Formula  System  Method  H...O separation between the hydrogen of the defect and the closest acceptor it points towards [Å]  Length of the defect's N-H bond [Å]
hexagonal germanium oxide  N-on-O substitution paired with a H interstitial, charge +1, C1 symmetry  PBEsol at r2SCAN's lattice  2.022  1.052